Calculated properties

Q: What does r2SCAN+rVV10 give for monazite-type LaPO4(001) covered by Bi(0001) (remark: this method failed a lab check: a work of adhesion's change between two substrates)?
A: The interface separation energy is 0.300 J m-2, the W_adh (upper limit 2 × metal surface energy) is 0.304 J m-2 and the Young contact angle θY is 91.3 deg.

Task: estimate the r2SCAN+rVV10 result for orthorhombic GeSe(100) on top of orthorhombic CuSbS2(001).
Answer: work of separation per unit area 0.439 J m-2, shortest interatomic distance across the interface 2.44 Å and dipole potential step across the interface -0.185 eV

Q: What does r2SCAN+rVV10 give for hexagonal AuSn(10-10) on top of cubic ZrRu(100), coincidence cell 3?
A: The work of separation per unit area is 2.93 J m-2, the shortest interatomic distance across the interface is 2.63 Å and the work function of AuSn minus that of ZrRu is 0.321 eV.

Task: estimate the r2SCAN+rVV10 result for orthorhombic Ru4Si3(001) on top of δ-NbN(100).
Answer: work of separation per unit area 2.49 J m-2, shortest interatomic distance across the interface 2.05 Å and work function of Ru4Si3 minus that of NbN 1.50 eV

Task: estimate the r2SCAN+rVV10 result for fcc Pd(111) on top of monoclinic Cu2SiS3(010), coincidence cell 2 (remark: this method failed a lab check: work of separation).
Answer: work of separation per unit area 2.15 J m-2

Q: What does r2SCAN+rVV10 give for cubic TmAu(111) on top of trigonal TiTe2(0001)?
A: The work of separation per unit area is 1.44 J m-2, the shortest interatomic distance across the interface is 2.90 Å and the work function of TmAu minus that of TiTe2 is -2.29 eV.

Q: What does r2SCAN+rVV10 give for hexagonal Tb(10-10) on top of triclinic HfZrO4(001) [baddeleyite (001)], coincidence cell 2 (remark: this method failed a lab check: work of separation)?
A: The work of separation per unit area is 2.38 J m-2.

Task: estimate the r2SCAN+rVV10 result for cubic Cu3Au(110) on top of trigonal BaMg2P2(0001) (remark: this method failed a lab check: work of separation).
Answer: work of separation per unit area 2.04 J m-2

Task: estimate the r2SCAN+rVV10 result for tetragonal SrHCl(001) on top of PbFCl-type LaSF(101), coincidence cell 3.
Answer: work of separation per unit area 0.811 J m-2, shortest interatomic distance across the interface 2.86 Å and dipole potential step across the interface -0.633 eV

Q: What does r2SCAN+rVV10 give for cubic Si(110) on top of M'-GdTaO4(001)?
A: The work of separation per unit area is 1.20 J m-2, the shortest interatomic distance across the interface is 1.71 Å and the dipole potential step across the interface is 0.907 eV.

Q: What does r2SCAN+rVV10 give for bcc V(100) on top of bcc Ta(100)?
A: The work of separation per unit area is 4.60 J m-2, the shortest interatomic distance across the interface is 2.52 Å and the work function of V minus that of Ta is -0.0293 eV.

Q: What does r2SCAN+rVV10 give for hcp Er(10-11) on top of orthorhombic Ba2ZnAs2(010) (remark: this method failed a lab check: work of separation)?
A: The work of separation per unit area is 1.10 J m-2.

Q: What does r2SCAN+rVV10 give for Fd-3m LaRh2(110) on Fm-3m Cu(110), fit 4?
A: The work of separation per unit area is 3.19 J m-2, the shortest interatomic distance across the interface is 2.41 Å and the work function of LaRh2 minus that of Cu is -0.668 eV.

Task: estimate the r2SCAN+rVV10 result for scheelite-type PbWO4(001) covered by Ir(001) (remark: this method failed a lab check: a work of adhesion's change between two substrates).
Answer: interface separation energy 1.12 J m-2, W_adh (upper limit 2 × metal surface energy) 1.12 J m-2 and Young contact angle θY 133 deg

Task: estimate the r2SCAN+rVV10 result for hexagonal Dy(0001) on top of cubic SnTe(100), coincidence cell 2 (remark: this method failed a lab check: work of separation).
Answer: work of separation per unit area 2.30 J m-2

Task: estimate the r2SCAN+rVV10 result for proustite Ag3AsS3(11-20) on top of tetragonal BaS3(101).
Answer: work of separation per unit area 0.584 J m-2, shortest interatomic distance across the interface 2.45 Å and dipole potential step across the interface 1.04 eV